- amorphous InGaZnO4 (cooled at 270 K/ps), Ga atom (bonded to 4 O at 1.80 to 1.88 Å), defect-free, quenched sample 8: r²SCAN (remark: such values missed their lab check; a learned potential made the glass) ⁷¹Ga quadrupole coupling C_Q (eQV_zz/h) -16.3 MHz, quadrupolar asymmetry 0.71